Formula  Space group  System  Functional  Result
MgHf3C  Pm-3m, No. 221  with the lattice vectors of MgTi3C  PBEsol  density of states N(E) averaged over approximately E_F ± 0.2 eV 0.407 states/eV per atom; ħω_p (directional average) 4.636 eV; direction-averaged ρλ 12.85 10⁻¹⁶ Ω m²
tetragonal perovskite SrRuO3  I4/mcm, No. 140  biaxial ε_∥ = -0.5%, (110) plane  PET-OMat-S (machine-learned potential)  E(ε) − E(0) 0.719 meV per atom; average in-plane normal stress (+ tensile, − compressive) -1.770 GPa
K2SnTeO6  R3  -  PBEsol  ε_s 7.8
Ga2NSb  Pmc2_1, No. 26  -  r2SCAN  cell parameter a 3.694 angstrom; lattice parameter b 6.617 angstrom; lattice parameter c 6.127 angstrom; ρ_calc 6.103 g/cm³; average nearest-neighbor distance 2.162 angstrom; distance from antimony to the closest atom in its first coordination shell 2.602 angstrom